Simulation summary

| Compound | Functional | Equilibrium interface separation deq [angstrom] |
|---|---|---|
| PbO (001) with a Sb (0001) overlayer | r²SCAN+rVV10 | 2.95 |